First-principles data

orthorhombic AuInNi [Imma, orthorhombic]
functional: PBEsol
bulk modulus: 118 GPa